DFT results

C in GaN was studied in VASP (PBE+U), where its Et − Ev equals 0.8810 eV, its energy barrier for hole capture equals 0.205 eV, its DLTS signal peak temperature Tp equals 402 K and its optical emission energy Eem equals 2.05 eV.

rhombohedral Na2SnCl6 (No. 146) was studied in r²SCAN, where its theoretical minimum vertical gap between the valence and conduction bands equals 3.67 eV.

Within VASP (PBE-MBD), the SiF2BrI structure is found to have an E_lattice of 37.0 kJ mol⁻¹, a mole volume of 86.9 cm³/mol and a ρ of 3.14 g cm⁻³.

tetragonal ordered NbGe0.5Si0.5Sb (No. 115) was studied in r²SCAN+rVV10, where its net magnetic moment μ equals 0.0 Bohr magnetons per atom.

MoSe2, doped with 10^20.7 cm⁻³ Nb, grown at 900 °C with anion share 0.8 was studied in VASP (PBEsol), where its log10 of the hole concentration in cm⁻³ equals 20.70, its common logarithm of the solubility per cubic centimeter equals 21.02 and its μ − μ_sat equals -0.208 eV.

Within r²SCAN+rVV10, a (1 0 3)-oriented tetragonal CuReO4 surface (No. 82) (remark: perhaps lowered by a distortion) is found to have a surface energy σ of 0.5 J m⁻².

orthorhombic SmAlO3 was studied in HSE06 (remark: 4f levels left out), where its theoretical electronic band gap equals 6.2 eV.

Within HSE (33% exact exchange) defect and phase energies in mass action, a crystal of GaAs with germanium doping of 10^17.85 per cm³, thermally annealed at 350 °C following 1000 °C growth at anion share 0 under hydrogen at 10^−3.5 bar (remark: in holes, at the solubility limit) is found to have a doping limit in cm⁻³ (log10) of 19.82.

Within our DFT code (PBEsol), Si: silicon with 1 Ga, 1 N and 2 H added, and 1 Si removed, structure 5301a1 is found to have an E − E_initial of 0.35 eV.

the H3C-Si(O)(O)-CH2-Si-H dimer structure (ε = +0.5%) was studied in VASP (PBE, half hole), where its Si 2p binding energy shift of the left atom equals 2.94 eV and its Si 2p core-level shift of the right atom equals 0.70 eV.

Within BEEF-vdW, hexagonal Sm3Sc3Pd2Pt (No. 189) is found to have an E_f of -0.7 eV/atom.

Within PBE phonon scattering with HSE06-matched bands in an energy-diffusion equation, a doped AlGa2InAs4 layer (d = 0.5 µm, N = 1·10¹⁵ cm⁻³) is found to have an electron drift speed at breakdown of 0.458 10⁷ cm/s.

a (1 1 2)-oriented tetragonal Mn2Ni3Sn2 surface (No. 115) was studied in learned potential, on a structure that it relaxed and DFT didn't, where its H adsorption energy from a machine-learned potential (geometry optimized with that potential, not DFT) equals -0.61 eV.

Within DD-r²SCANH with spin-orbit coupling, trigonal CuScSe2 (No. 156) is found to have a theoretical electronic band gap of 1.4 eV.

Within r²SCAN+rVV10, a (1 0 0)-oriented tetragonal BaTaO2N surface (No. 123) (remark: may be polar) is found to have a surface energy σ of 1.5 J m⁻².

Within r²SCAN, a (1 1 2)-oriented tetragonal HfPd2Zn surface (No. 139) is found to have a molecular CH4 adsorption energy (DFT, r2SCAN) of -0.25 eV.

Within VASP (PBE), Au deposited on Pd(100) at 340 K and 0.2 ML/s is found to have a terrace migration barrier of 0.601 eV, a barrier for diffusion down a step of 0.497 eV, a log₁₀ of the island number density in cm⁻² of 12.73, a fraction of the seed layer still exposed at 1 ML of 3.75 % and an atoms incorporated in the seed via site exchange of 0.0 %.

Within r²SCAN, tetragonal Tl2MgCl4 (No. 139) is found to have a ρ of 4.88 g cm⁻³ and an energy above the convex hull of competing phases of -1 meV/atom.

K2Sn2O3 (I213) was studied in r²SCAN+rVV10, where its ρ equals 4.26 g cm⁻³, its energy above the convex hull of competing phases equals -50 meV/atom and its cohesion energy equals 4.11 eV/atom. In experiments on K2Sn2O3 (rhombohedral, R-3m), the density is 3.98 g/cm³.

Within r²SCAN, Mg2Hf5Sn3B6 (R3m) is found to have a ρ of 9.04 g cm⁻³, an energy above the convex hull of competing phases of 86 meV/atom, a cohesion energy of 5.80 eV/atom and a N(EF) of 0.20 per eV per atom.

tetragonal BaTi2Rh2 (No. 139) was studied in r²SCAN, where its ρ equals 6.60 g cm⁻³, its energy above the convex hull of competing phases equals 188 meV/atom, its cohesion energy equals 4.92 eV/atom and its N(EF) equals 0.74 per eV per atom.

Within r²SCAN, Sc2TcCo (Fm-3m) is found to have an E_f of -0.1 eV/atom.

Within r²SCAN+rVV10, a (1 1 1)-oriented cubic LiLu2Ru surface (No. 225) is found to have a surface energy σ of 1.4 J m⁻².

Within VASP (PBEsol with hybrid band edges), Be-doped (10^18.35 cm⁻³) GaP alloyed with 10% InP and grown at 1000 °C with an anion share of 0.7 is found to have a μ − μ_sat of -0.403 eV.